| Compound | Space group | System | Theory | Remark | Result |
|---|---|---|---|---|---|
| Li₂BiNbO₆ | Fm-3m | on the lattice of Li2TaNbO6 | DFT (PBEsol) | doubtful | mh* (harmonic average over directions) 1.473 m₀ |
| NbSe₂ | - | two-dimensional (2D) nanosheet | r2SCAN meta-GGA | - | electronic density of states near the Fermi level (within about 0.2 eV) 0.671 states/eV per atom |